When cubic Al2 La5 Ru3 in #199 is calculated with vdW-DF2, the calculated energy separation between the highest filled and lowest empty states is 0.000 eV.
We ran r²SCAN on a neutral In-site vacancy in rhombohedral ordered In0.25Ga0.75S in #160 (32 atoms per supercell) and found that its calculated energy separation between the highest filled and lowest empty states is 0.000 eV.
When a Se substitutional on Cu in chalcopyrite CuGaTe2 in #122 (1 of 16 replaced) is calculated with DSH, the calculated energy separation between the highest filled and lowest empty states is 0.822 eV, the M_tot per cell is 1 Bohr magnetons and the largest single-site spin moment (m_max) is 0.343 Bohr magnetons.
We ran HSE06 on a neutral Si vacancy (site 1 of 4) in PbSi2C3 in P3m1 (36-atom cell) and found that its calculated energy separation between the highest filled and lowest empty states is 0.000 eV.
We ran r²SCAN on a neutral As-on-Nb antisite defect (site 3 of 5) in triclinic As2 Nb5 P4 Ta1 in #1 (48 atoms per supercell) and found that its calculated energy separation between the highest filled and lowest empty states is 0.000 eV.
When a Mo substitutional on La (site 1 of 2) in cubic La2O3 in #206 (1 of 16 replaced) is calculated with HSE06, the calculated energy separation between the highest filled and lowest empty states is 2.373 eV, the M_tot per cell is 3 Bohr magnetons and the largest single-site spin moment (m_max) is 2.091 Bohr magnetons.
When an As substitutional on O in hexagonal La1 O3 Y1 in #187 (1 of 18 replaced) is calculated with LDA, the calculated energy separation between the highest filled and lowest empty states is 0.290 eV.
When a Si substitutional on As in wurtzite InAs in #186 (4.17% Si substitution) is calculated with LDA, the calculated energy separation between the highest filled and lowest empty states is 0.000 eV.
We ran rev-vdW-DF2 on In substituting for Sn in ZrSnS4 in Pmn21 (1 in 4) and found that its calculated energy separation between the highest filled and lowest empty states is 0.000 eV.
When monoclinic Cd3 Hg3 Mg1 Te7 in #8 is calculated with PBEsol, the calculated energy separation between the highest filled and lowest empty states is 0.028 eV.
We ran r2SCAN+rVV10 on a neutral Sb-on-In antisite (site 1 of 4) in In4AsSb3 in Pm (32-atom cell) and found that its calculated energy separation between the highest filled and lowest empty states is 0.000 eV.
We ran HSE06 on Si substituting for S (site 4 of 5) in ZnS in Cm (1 in 20) and found that its calculated energy separation between the highest filled and lowest empty states is 0.000 eV.
When Ga8Al4As2BiSb9 in Pm (close pair) is calculated with r2SCAN+rVV10, the calculated energy separation between the highest filled and lowest empty states is 0.000 eV.
When an Ag substitutional on Y in thortveitite-type Y2Si2O7 (16.7% Ag substitution) is calculated with DD-RSH-CAM, the calculated energy separation between the highest filled and lowest empty states is 4.386 eV, the M_tot per cell is 2 Bohr magnetons and the largest single-site spin moment (m_max) is 0.990 Bohr magnetons.
We ran WC on tetragonal Ba2 Bi1 Cu1 O6 in #139 and found that its calculated energy separation between the highest filled and lowest empty states is 0.000 eV.
We ran HSE06 on a Cu substitutional on W in cubic WO3 (25% Cu substitution) (remark: doubtful: a missing or small moment may come from starting with too little spin, or none) and found that its calculated energy separation between the highest filled and lowest empty states is 0.000 eV.